Computed values

When a substitutional silicon defect (Si_C) near the SiO₂-on-SiC interface (4H polytype, (11̄00) plane) (4H-SiC region, 2.1 Å from interface no. 2, 4 Si in the site's first coordination shell) is calculated with DFT-HSE06 (remark: one site in one model; includes a wider rearrangement of the stack; its depth differs with its charge; this method missed its lab check), the disproportionation energy U_eff for 2 D^q → D^(q+1) + D^(q−1), q = +2 is 1.28 eV and the disproportionation energy U_eff for 2 D^q → D^(q+1) + D^(q−1), q = +1 is -0.85 eV.

We ran TASK on interstitial H near the interface of HfO2 on In-terminated InAs(001) (1.8 Å into the InAs from interface 1, the upper cation-terminated (001) face of InAs against HfO2, bonded to 1 O at charge +1, bonded to 1 In at charge -1) (remark: one site in one model; its depth differs with its charge; the same calculation in HSE06 missed its lab check) and found that its disproportionation energy U_eff for 2 D^q → D^(q+1) + D^(q−1), q = 0 is -2.10 eV.

When a-In-Zn-O (In:Zn = 5:1) containing an O_i defect (where the defect of charge 0 is a peroxide species, each O coordinated to Zn and In, the first at 1.95 and 2.36 Å, the second at 2.12 and 2.15 Å, respectively) is calculated with DD-PBE0 (remark: a learned potential made the glass; not checked against measurements, and a related check on crystals missed; a single hole may be bound too weakly; one site in one model; includes a lasting rearrangement of the glass), the effective correlation energy U is -1.08 eV.

When a vacancy on the Si site near the Al₂O₃-on-4H-SiC(0001) interface (4.0 Å from the Al₂O₃/4H-SiC(0001̄) interface (C face, interface 2), on the SiC side, site bonded to 4 C) is calculated with HISS (remark: one site in one model; the defect moves or rebonds away from this site; includes a wider rearrangement of the stack; involves a charge that breaks a bond of the interface's own; a broken-symmetry spin state; the same calculation in HSE06 missed its lab check), the disproportionation energy U_eff for 2 D^q → D^(q+1) + D^(q−1), q = 0 is -0.10 eV.

We ran DFT-r2SCAN on a Ga vacancy near the interface of Al2O3 on As-terminated In0.5Ga0.5As(001) (2.4 Å into the In0.5Ga0.5As from interface 1, the upper As-terminated (001) face of In0.5Ga0.5As against Al2O3, at a site bonded to 4 As) (remark: one site in one model; the defect moves or rebonds away from this site; includes a wider rearrangement of the stack; not converged with the cell's size; a lower state of another sort isn't counted; the same calculation in HSE06 missed its lab check) and found that its disproportionation energy U_eff for 2 D^q → D^(q+1) + D^(q−1), q = 0 is -1.33 eV.

We ran TASK on substitutional Cu on an In site near the amorphous HfO₂/amorphous In₃GaZn₂O₈ interface (a-In₃GaZn₂O₈ side, 0.6 Å from interface 2, site with 6 O nearest neighbors) (remark: one site in one model; includes a wider rearrangement of the stack; involves a charge at which the stack's own anions bond to each other; not converged with the cell's size) and found that its disproportionation energy U_eff for 2 D^q → D^(q+1) + D^(q−1), q = 0 is 1.85 eV.

We ran DFT-HSE06 on an As vacancy near the interface of pseudomorphic In0.5Ga0.5As on InP(001) (9.6 Å into the In0.5Ga0.5As from interface 2, at a site bonded to 2 Ga + 2 In) (remark: one site in one model; this method missed its lab check) and found that its disproportionation energy U_eff for 2 D^q → D^(q+1) + D^(q−1), q = +2 is -0.58 eV and its disproportionation energy U_eff for 2 D^q → D^(q+1) + D^(q−1), q = +1 is 1.34 eV.

We ran DFT-HSE06 on interstitial H near the SiO₂/GaN(11̄00) interface (2.1 Å from interface 1 in a-SiO₂, bonded to 1 O for q = +1 and to 1 Ga for q = -1) (remark: one site in one model; the H stays a proton, with its electrons on the stack's own atoms; its depth differs with its charge; this method missed its lab check) and found that its disproportionation energy U_eff for 2 D^q → D^(q+1) + D^(q−1), q = 0 is -0.17 eV.

When a W vacancy near the amorphous HfO₂/monolayer WSe₂ interface (3.2 Å from interface 2 on the monolayer WSe₂ side, 6-fold Se-coordinated site) is calculated with TASK (remark: one site in one model; the carrier is trapped on other atoms nearby; a broken-symmetry spin state; the same calculation in HSE06 missed its lab check), the disproportionation energy U_eff for 2 D^q → D^(q+1) + D^(q−1), q = -1 is 0.51 eV.

When a Ge vacancy near the interface of SiO2 on relaxed Si0.25Ge0.75(001) (9.0 Å into the Si0.25Ge0.75 from interface 2, at a site bonded to 3 Ge + 1 Si) is calculated with DFT-r2SCAN (remark: one site in one model; not converged with the cell's size; the same calculation in HSE06 missed its lab check), the disproportionation energy U_eff for 2 D^q → D^(q+1) + D^(q−1), q = -3 is 0.34 eV.

We ran DFT-HSE06 on oxygen vacancy near the SiO₂/Ge(001) interface (a-SiO₂ side, 5.3 Å from interface 2, site with 2 Si nearest neighbors) (remark: one site in one model; this method missed its lab check) and found that its disproportionation energy U_eff for 2 D^q → D^(q+1) + D^(q−1), q = +1 is -2.31 eV.

We ran DFT-r2SCAN on substitutional N on an O site near the amorphous Al₂O₃/amorphous InGaZn₄O₇ interface (a-Al₂O₃ side, 2.3 Å from interface 1, site with 4 Al nearest neighbors) (remark: one site in one model; includes a wider rearrangement of the stack; not converged with the cell's size; its depth differs with its charge; the same calculation in HSE06 missed its lab check) and found that its disproportionation energy U_eff for 2 D^q → D^(q+1) + D^(q−1), q = +3 is 0.22 eV, its disproportionation energy U_eff for 2 D^q → D^(q+1) + D^(q−1), q = +2 is -0.53 eV and its disproportionation energy U_eff for 2 D^q → D^(q+1) + D^(q−1), q = +1 is 0.02 eV.

We ran DFT-r2SCAN on interstitial H near the Si₂N₂O/Si(001) interface (1.3 Å into Si from interface 2, 2 Si bonds at q = +1, 1 Si bonds at q = -1) (remark: one site in one model; the same calculation in HSE06 missed its lab check) and found that its disproportionation energy U_eff for 2 D^q → D^(q+1) + D^(q−1), q = 0 is 0.11 eV.

When substitutional Ta on an Hf site near the amorphous HfO₂/amorphous SiO₂ interface (a-HfO₂ side, 0.1 Å from interface 2, site with 7 O nearest neighbors) is calculated with DFT-HSE06 (remark: one site in one model; includes a wider rearrangement of the stack; not converged with the cell's size; this method missed its lab check), the disproportionation energy U_eff for 2 D^q → D^(q+1) + D^(q−1), q = -1 is 0.91 eV, the disproportionation energy U_eff for 2 D^q → D^(q+1) + D^(q−1), q = -2 is -0.25 eV and the disproportionation energy U_eff for 2 D^q → D^(q+1) + D^(q−1), q = -3 is 0.88 eV.

When an As vacancy near the Al₂O₃/Ga-terminated GaAs(001) interface (d = 7.6 Å from interface 1 on the GaAs side, upper GaAs (001) face with cation termination contacting Al₂O₃, 4×Ga coordination) is calculated with DFT-r2SCAN (remark: one site in one model; the same calculation in HSE06 missed its lab check), the disproportionation energy U_eff for 2 D^q → D^(q+1) + D^(q−1), q = +2 is -0.28 eV, the disproportionation energy U_eff for 2 D^q → D^(q+1) + D^(q−1), q = +1 is 0.96 eV and the disproportionation energy U_eff for 2 D^q → D^(q+1) + D^(q−1), q = 0 is -0.05 eV.

When an O vacancy near the interface of amorphous HfO2 on amorphous Al2O3 (0.9 Å into the amorphous Al2O3 from interface 1, at a site bonded to 2 Al + 1 Hf) is calculated with DFT-r2SCAN (remark: one site in one model; a lower structure may be missing; the same calculation in HSE06 missed its lab check), the disproportionation energy U_eff for 2 D^q → D^(q+1) + D^(q−1), q = +1 is -0.43 eV.

When interstitial O near the HfO₂/Si(001) interface (0.9 Å into the amorphous HfO2 from interface 2, the lower (001) face of Si against HfO2, bonded to 1 Hf + 1 Si at charge 0, bonded to 1 Hf + 1 Si at charge -2) is calculated with DFT-r2SCAN (remark: one site in one model; its rebonding leaves an atom further out short of a bond; the defect moves or rebonds away from this site; the same calculation in HSE06 missed its lab check), the disproportionation energy U_eff for 2 D^q → D^(q+1) + D^(q−1), q = -1 is -3.00 eV.

When substitutional N on an O site near the amorphous Al₂O₃/amorphous InGaZnO₄ interface (interface 2, depth 6.6 Å into a-InGaZnO₄, CN(Ga) = 2, CN(In) = 1, CN(Zn) = 1) is calculated with DFT-HSE06 (remark: one site in one model; includes a wider rearrangement of the stack; not converged with the cell's size; its depth differs with its charge; this method missed its lab check), the disproportionation energy U_eff for 2 D^q → D^(q+1) + D^(q−1), q = 0 is -0.86 eV.

When N on O's site near the interface of amorphous SiO2 on amorphous InGaZnO4 (3.0 Å into the amorphous InGaZnO4 from interface 1, at a site bonded to 1 Ga + 1 In + 2 Zn) is calculated with HISS (remark: one site in one model; includes a wider rearrangement of the stack; not converged with the cell's size; an unsure charge correction; its depth differs with its charge; the same calculation in HSE06 missed its lab check), the disproportionation energy U_eff for 2 D^q → D^(q+1) + D^(q−1), q = +4 is -0.32 eV, the disproportionation energy U_eff for 2 D^q → D^(q+1) + D^(q−1), q = +3 is -0.24 eV and the disproportionation energy U_eff for 2 D^q → D^(q+1) + D^(q−1), q = +2 is -1.42 eV.

When interstitial H near the HfSiO₄/Si(001) interface (0.2 Å into the amorphous HfSiO4 from interface 2, the lower (001) face of Si against HfSiO4, bonded to 2 Si at charge +1, bonded to 1 Si at charge -1) is calculated with TASK (remark: one site in one model; the same calculation in HSE06 missed its lab check), the disproportionation energy U_eff for 2 D^q → D^(q+1) + D^(q−1), q = 0 is 0.22 eV.

When oxygen vacancy near the Al₂O₃/Si(001) interface (5.3 Å inside the a-Al₂O₃ layer, measured from interface 2 at the lower Si (001) face, site with 3 Al neighbours) is calculated with TASK (remark: one site in one model; includes a wider rearrangement of the stack; not converged with the cell's size; a lower structure may be missing; the same calculation in HSE06 missed its lab check), the disproportionation energy U_eff for 2 D^q → D^(q+1) + D^(q−1), q = +1 is -1.32 eV.

We ran DFT-HSE06 on an interstitial Fe defect in the near-interface region of model 2 of the SiO₂/Si(001) stack (1.5 Å deep in the Si from interface 1, bonds to 4 O at charge +2 vs. 6 Si at charge -2) (remark: one site in one model; includes a wider rearrangement of the stack; the defect moves or rebonds away from this site; a charge may be bound only by the small cell; its depth differs with its charge) and found that its disproportionation energy U_eff for 2 D^q → D^(q+1) + D^(q−1), q = +1 is 0.94 eV.

When a Ga vacancy near the interface between Al₂SiO₅ and GaN(0001) (GaN side of interface 1, the Ga-face (0001) of GaN facing Al₂SiO₅, 6.1 Å in, 4 N neighbours) is calculated with HISS (remark: one site in one model; the same calculation in HSE06 missed its lab check), the disproportionation energy U_eff for 2 D^q → D^(q+1) + D^(q−1), q = -1 is 0.48 eV and the disproportionation energy U_eff for 2 D^q → D^(q+1) + D^(q−1), q = -2 is 0.40 eV.

When a near-interface O vacancy in a-SiO₂/β-Ga₂O₃(010) (a-SiO₂ side, 4.3 Å from interface 1, site with 2 Si nearest neighbors) is calculated with DFT-HSE06 (remark: one site in one model; a nearby site is lower; a lower state of another sort isn't counted; not converged with the cell's size; this method missed its lab check), the disproportionation energy U_eff for 2 D^q → D^(q+1) + D^(q−1), q = +1 is -2.01 eV.

We ran DFT-r2SCAN on a missing oxygen atom near the interface of o-Hf₀.₅Zr₀.₅O₂(100) on a-Al₂O₃ (site with 2 Al and 1 Hf neighbors in amorphous Al₂O₃, 0.7 Å away from interface 1) (remark: one site in one model; a lower structure may be missing; the same calculation in HSE06 missed its lab check) and found that its disproportionation energy U_eff for 2 D^q → D^(q+1) + D^(q−1), q = +1 is 0.44 eV.

We ran HISS on an O vacancy near the interface of ZrO₂/SiO₂ on the (001) surface of Si (within amorphous SiO₂, 0.8 Å from interface 3 (second SiO₂/ZrO₂ boundary), site bound to 1 Si + 2 Zr) (remark: one site in one model; a nearby site is lower; a lower state of another sort isn't counted; the same calculation in HSE06 missed its lab check) and found that its disproportionation energy U_eff for 2 D^q → D^(q+1) + D^(q−1), q = 0 is 0.93 eV.

We ran HISS on an O vacancy near the interface of Hf₀.₅Zr₀.₅O₂/SiO₂ on the (001) surface of Si (depth 0.9 Å in the amorphous SiO₂, from interface 2 (the first interface between SiO₂ and Hf₀.₅Zr₀.₅O₂), site with 1 Si + 1 Zr neighbours) (remark: one site in one model; includes a wider rearrangement of the stack; the same calculation in HSE06 missed its lab check) and found that its disproportionation energy U_eff for 2 D^q → D^(q+1) + D^(q−1), q = +1 is -3.68 eV.

We ran HISS on oxygen interstitial close to the amorphous HfO₂/amorphous In₂O₃ interface (1.1 Å into the amorphous In2O3 from interface 2, bonded to 2 In + 1 O at charge +2, bonded to 1 Hf + 3 In at charge -2) (remark: one site in one model; includes a wider rearrangement of the stack; the defect moves or rebonds away from this site; not converged with the cell's size; its depth differs with its charge; the same calculation in HSE06 missed its lab check) and found that its disproportionation energy U_eff for 2 D^q → D^(q+1) + D^(q−1), q = +1 is -2.30 eV and its disproportionation energy U_eff for 2 D^q → D^(q+1) + D^(q−1), q = 0 is 2.37 eV.

We ran HISS on oxygen interstitial close to the amorphous HfO₂/amorphous InGaZnO₄ interface (6.9 Å into amorphous InGaZnO₄ from interface 2, bonded to 1 In + 1 O + 1 Zn at charge 0 and to 1 Ga + 3 Zn at charge -2) (remark: one site in one model; includes a wider rearrangement of the stack; the defect moves or rebonds away from this site; not converged with the cell's size; its depth differs with its charge; the same calculation in HSE06 missed its lab check) and found that its disproportionation energy U_eff for 2 D^q → D^(q+1) + D^(q−1), q = -1 is -1.48 eV.

We ran HISS on V_Ga near the interface of pseudomorphic Al₀.₅Ga₀.₅N on GaN(0001) (GaN side of interface 2, the N-face (0001̄) of GaN facing Al₀.₅Ga₀.₅N, 4.2 Å in, 4 N neighbours) (remark: one site in one model; a broken-symmetry spin state; the same calculation in HSE06 missed its lab check) and found that its disproportionation energy U_eff for 2 D^q → D^(q+1) + D^(q−1), q = 0 is 0.55 eV.

When an interstitial O₂ in amorphous InGaZnO_x (In:Ga:Zn = 3:1:1) (void-adjacent site whose q = 0 configuration is triplet O₂ with neither O metal-bound) is calculated with DD-PBE0 (remark: a learned potential made the glass; not checked against measurements, and a related check on crystals missed; one site in one model; includes a lasting rearrangement of the glass), the effective correlation energy U is -0.32 eV.

We ran TASK on interstitial O near SiO₂-covered polar faces of Al₀.₂₅Ga₀.₇₅N (0.3 Å into the amorphous SiO2 from interface 2, the N face, (000-1), of Al0.25Ga0.75N against SiO2, bonded to 1 Ga + 1 O + 1 Si at charge +2, bonded to 1 Ga + 1 Si at charge -2) (remark: one site in one model; the defect moves or rebonds away from this site; not converged with the cell's size; an unsure charge correction; its depth differs with its charge; the same calculation in HSE06 missed its lab check) and found that its disproportionation energy U_eff for 2 D^q → D^(q+1) + D^(q−1), q = -1 is -2.10 eV.